{"formula": "fluorinated anatase TiO2(101), with 5.2 terminal F and 5.2 bridging F per nm²", "case": "etch step *TiF + HCl(g) → *TiF-Cl + H (on 1 O), where Cl is shared with Ti (HCl splitting its H-Cl bond), at a site with one Ti that starts bonded to O at 1.86, O at 1.93, O at 1.93, O at 1.96, O at 2.00 and F at 1.98 Å, 1.16 nm² cell", "xc": "r2SCAN+rVV10", "r(Ti–Cl) (newly formed bond, product) [Å]": 2.75}